First-principles data

PET-MAD-S 1.6 (machine-learned potential) run on ordered Mg0.2Cd0.8S (R3m) (remark: without LO-TO splitting) finished: top optical phonon = 376 cm-1
PBEsol+D3 run on SiBr3 (R-3) (remark: without LO-TO splitting) finished: top optical phonon = 555 cm-1